Simulation summary

Hg4CdTeSe4 (I-4m2, tetragonal), electron carriers | r²SCAN + SOC (remark: The undoped crystal's own electrons and holes change the coefficient by 10 μV/K or more up to 10¹⁸ per cm³ at 300 K, up to 10¹⁹ at 600 K and up to 10¹⁹ at 900 K, and the second set's often at heavier doping and lower temperature too. Those values hang on the gap, and on giving electrons and holes the same relaxation time. r2SCAN can close a real gap) | thermoelectric power (TEP) at 600 K with doping of 1e+18 per cubic centimetre: -72 uV/K | thermoelectric power (TEP) at 600 K with doping of 1e+19 per cubic centimetre: -88 uV/K | thermoelectric power (TEP) at 600 K with doping of 1e+20 per cubic centimetre: -44 uV/K
cesium praseodymium sulfate (CsPr(SO4)2) (Pnna, orthorhombic), at T = 300 K | r2SCAN | intragrain lattice thermal conductivity along a for a grain size of 100 nm: 0.90 W/(m·K) | b-axis κph within one 100 nm crystallite: 0.44 W/(m·K) | lattice thermal conductivity κL of an individual 100 nm crystallite along the c axis: 1.1 W/(m·K)
InGa4Sb5 (R3m), at 300 K | r²SCAN+rVV10 | 100 × F_cubic/F_harmonic at classical thermal displacements: 17 | 4ph percentage of the scattering rate of heat-carrying modes: 21 | wave-like tunneling share of κL in percent: 1
TiAl3-type Pd3In | r2SCAN | electron-phonon interaction constant λel-ph: 0.13 | relative contribution of the three lowest phonon branches to λ: 33 % | superconducting transition temperature: 0.00 K | anisotropic superconducting transition temperature: 0.00 K | γ (with electron-phonon mass enhancement): 3.7 mJ/(K² mol of formula units) | Fermi-level density of states g(EF) summed over spin: 0.34 per eV per atom
potassium lead hexanitronickelate(II) (K2PbNi(NO2)6) (Fm-3, cubic) | HSE06 | electronic part of the relative permittivity (εel): 2.83 | refractive index: 1.68 | Δn: 0.000 | reflectivity below the band gap: 0.065 | high-frequency polarizability α∞: 26.6 Å³ per formula unit
Li4(BH4)(NH2)3 (I213), holes | r²SCAN + SOC (remark: The holes are so heavy that they may hop rather than move in bands, which the calculation assumes) | thermoelectric power (TEP) at 600 K with doping of 1e+18 per cubic centimetre: 826 uV/K | thermoelectric power (TEP) at 600 K with doping of 1e+19 per cubic centimetre: 628 uV/K | thermoelectric power (TEP) at 600 K with doping of 1e+20 per cubic centimetre: 430 uV/K | thermoelectric power (TEP) at 600 K with doping of 1e+21 per cubic centimetre: 234 uV/K
In(TeO3)F (P21/c, monoclinic) | r²SCAN+rVV10 | F_vib(50 K): 60 meV/atom | F_vib(100 K): 57 meV/atom | F_vib(200 K): 45 meV/atom | F_vib(298 K): 26 meV/atom | F_vib(600 K): -72 meV/atom | F_vib(1000 K): -258 meV/atom
Ag3VSeS3 (R3m, rhombohedral) | r²SCAN+rVV10 and r²SCAN (remark: signs depend on the cell's orientation) | piezoelectric strain constant d15: -8.7 pC/N | piezoelectric strain constant d22: -5.7 pC/N | piezoelectric strain constant d31: -3.7 pC/N | piezoelectric strain constant d33: 8.4 pC/N
cubic strontium hafnate (Pm-3m, cubic) | HSE06 | electronic part of the relative permittivity (εel): 3.87 | refractive index: 1.97 | Δn: 0.000 | reflectivity below the band gap: 0.106 | high-frequency polarizability α∞: 8.15 Å³ per formula unit
monazite-type calcium sulphate | r2SCAN | 1D u_rms(Ca) at 0 K: 0.051 Å | 1D u_rms(S) at 0 K: 0.041 Å | 1D u_rms(O) at 0 K: 0.062 Å
BaDy2S4 (Pnma), at 600 K | r²SCAN+rVV10 | lattice thermal conductivity κL in the a direction: 1.4 W/(m·K) | κph ∥ b: 2.7 W/(m·K) | lattice thermal conductivity κl in the c direction: 1.5 W/(m·K)
SrNi2F6 (P-31m, trigonal), at T = 300 K | r²SCAN+U | κ_lat: 4.4 W/(m·K) | isotopically pure lattice thermal conductivity: 4.4 W/(m·K) | κL at 100 nm grain size: 3.3 W/(m·K) | lattice thermal diffusivity: 1.7 mm²/s | CV: 2.57 MJ/(m³ K) | heat-capacity-weighted anharmonic linewidth-to-frequency ratio in percent: 2.6